DFT results

- Zn2Ge3O8 [C2/m]: MACE-MPA-0+D3(BJ) (machine-learned potential) bulk modulus B 146 GPa
- Li5PSe [P4/mmm]: GGA-PBEsol bulk modulus B 40 GPa
- TaMnCoAl [F-43m]: PET-OMat-S+D3(BJ) (machine-learned potential) bulk modulus B 222 GPa
- ScRhSe [F-43m]: MACE-MPA-0 (machine-learned potential) bulk modulus B 120 GPa
- TaW4N5 [Amm2]: GGA-PBEsol bulk modulus B 397 GPa
- HgSn4Se5 [I4/m]: PET-MAD-S 1.6 (machine-learned potential) bulk modulus B 52 GPa
- Zr2RuSi2 [Immm]: GGA-PBEsol bulk modulus B 180 GPa
- Ti4B2PSe [P-6m2]: MACE-MPA-0 (machine-learned potential) bulk modulus B 141 GPa
- MoCoRh5Ge [Pmmm]: PET-OMat-S (machine-learned potential) bulk modulus B 218 GPa
- Hg6S3Se2Te [P-4m2]: Stillinger-Weber (force field) bulk modulus B 56 GPa
- Li2SiSe2S [Cc]: GGA-PBEsol bulk modulus B 33 GPa
- TaVGa [Imma]: HSE12s bulk modulus B 201 GPa
- Zr2PdIrCu2In2 [P-4m2]: GGA-PBEsol bulk modulus B 156 GPa
- PdNi2AgCu2 [Cmmm]: GGA-PBEsol bulk modulus B 135 GPa
- BClBrI [P2_1/m]: rVV10 bulk modulus B 9 GPa
- CuGa3P2S2 [P-4m2]: PET-OMat-S (machine-learned potential) bulk modulus B 74 GPa
- MgYIr4 [F-43m]: GGA-PBEsol bulk modulus B 216 GPa
- MgHg2Zn3Te6 [P3m1]: PET-OMAD-S+D3(BJ) (machine-learned potential) bulk modulus B 47 GPa
- MgLu2GeO6 [R-3]: GGA-PBEsol bulk modulus B 127 GPa
- BaScSe2F [P4/mmm]: PET-MAD-S 1.6 (machine-learned potential) bulk modulus B 62 GPa
- YInP2O8 [I-4m2]: PET-OMAD-S (machine-learned potential) bulk modulus B 141 GPa
- MoPt6Zn [P4/mmm]: MACE-MPA-0 (machine-learned potential) bulk modulus B 242 GPa
- Co3Ag2Ni [C2/m]: GGA-PBEsol bulk modulus B 177 GPa
- Al2SeSH2 [P1]: MACE-MPA-0+D3(BJ) (machine-learned potential) bulk modulus B 19 GPa
- Y3Ru2Ni [P4/mmm]: GGA-PBEsol bulk modulus B 113 GPa
- Sr4ZnTl [P4/mmm]: HSE bulk modulus B 18 GPa
- SrCaNBr [P-3m1]: SG4 bulk modulus B 54 GPa
- Pb2CdO2I2 [C2/m]: rVV10 bulk modulus B 34 GPa
- In3TeS2 [C2/m]: PET-OMAD-S+D3(BJ) (machine-learned potential) bulk modulus B 31 GPa
- ZrPd3Si2 [P6/mmm]: PET-OMat-S (machine-learned potential) bulk modulus B 151 GPa
- Ru3Zn [I4/mmm]: PET-OMat-S (machine-learned potential) bulk modulus B 233 GPa
- MgGa2O4 [Cmcm]: PBE0-1/3 bulk modulus B 211 GPa; vs experimental value: MgGa2O4 (spinel, Fd-3m): bulk modulus = 192 GPa (single crystal, 298 K, calculated from measured stiffnesses)